Simulation summary

DFT (PBEsol) run on AgAuHgSiTe4 in I-4, no. 82 (remark: doubtful: it includes the strain energy of another functional's geometry) finished: energy of mixing from Ag2HgSiTe4 and Au2HgSiTe4 in the I-42m structure = 0.887 meV/atom